DFT results

Calculations on the niobium tungsten sulfide NbWS4 (P-6m2, no. 187) (applied [1-100]–[11-20] shear of +2.25%) with PBE+D3(BJ) yield a DOS within ~0.2 eV of EF of 0.422 states/eV per atom, an E_strain of 2.232 meV atom⁻¹ and a shear stress of 1.749 GPa.

Calculations on MnFeCoNi (Pmm2) (-1.6% biaxial strain in the (001) plane) with r2SCAN+rVV10 yield a DOS within ~0.2 eV of EF of 0.734 states/eV per atom, a Fermi-surface average of vF of 3.298 10⁵ m/s, a DOS spin polarization near EF of -40.24 % and a largest single-site spin moment (m_max) of 3.209 μ_B.

With PBE, we obtain for CSi7 (Cm, no. 8) (biaxially strained by +1.5% in the (001) plane, cell otherwise fixed) a DOS within ~0.2 eV of EF of 0.043 states/eV per atom.

Calculations on the tantalum silicide TaSi (Cmmm, no. 65) with PBE yield a DOS within ~0.2 eV of EF of 0.398 states/eV per atom and a Fermi-surface average of vF of 8.455 10⁵ m/s.

With SCAN, we obtain for the lanthanum titanium ruthenium oxide La2TiRuO6 (P4/mmm, no. 123) (under an applied pressure of 2 GPa) a DOS within ~0.2 eV of EF of 0.254 states/eV per atom.

Calculations on the thorium technetium silicide ThTc2Si2 (I4/mmm, no. 139) ((001) biaxial strain, ε = -0.8%) with optB86b-vdW yield a DOS within ~0.2 eV of EF of 0.993 states/eV per atom, an E_strain of 0.715 meV atom⁻¹ and a mean biaxial stress (tension positive) of -0.997 GPa.

Calculations on the tantalum platinum nickel silicide TaPtNi2Si4 (Pm, no. 6) with revTPSS yield a DOS within ~0.2 eV of EF of 0.381 states/eV per atom.

With PBEsol, we obtain for Ir2Pd2AlAs (P4mm) a DOS within ~0.2 eV of EF of 0.546 states/eV per atom.

With LDA, we obtain for Ni2Al5 intermetallic (I4/mmm, no. 139) a DOS within ~0.2 eV of EF of 0.319 states/eV per atom.

Calculations on Ge3C (P3m1) with PBE yield a DOS within ~0.2 eV of EF of 0.142 states/eV per atom.

Calculations on a 2D sheet of tungsten telluride WTe2 with PBE yield a DOS within ~0.2 eV of EF of 0.167 states/eV per atom.

Calculations on WMoPt2 intermetallic (Pmm2, no. 25) with LDA yield a DOS within ~0.2 eV of EF of 0.687 states/eV per atom and a Fermi-surface average of vF of 3.738 10⁵ m/s.